## extra O atom at an interstitial site near the amorphous SiO2/amorphous InGaZnO4 interface, in a-InGaZnO4, 5.7 Å from interface 1, bonded to 1 In, 1 O and 1 Zn for q = +2, to 2 Ga, 1 In and 1 Zn for q = -2
hybrid DFT (HSE06) results
remark: one site in one model; the glass itself may hold the carrier; includes a wider rearrangement of the stack; the defect moves or rebonds away from this site; not converged with the cell's size; its depth differs with its charge; this method missed its lab check
transition level above valence band of amorphous InGaZnO4 (0/-2): 1.94 eV
transition level below conduction band of amorphous InGaZnO4 (0/-2): 0.68 eV
transition level above valence band of amorphous SiO2 (0/-2): 3.12 eV
transition level below conduction band of amorphous SiO2 (0/-2): 4.35 eV